First-principles data

crystal  symmetry  system  method  result
Sc2CuGa2  C2/m  neutral Cu vacancy, 30-atom cell  HSE06  DOS within ~0.4 eV of E_F 0.471 states/eV per atom
Mg2Cd3Te5  Imm2  (100) surface, 6.9 Å film  HISS  ionization potential (IP) 6.21 eV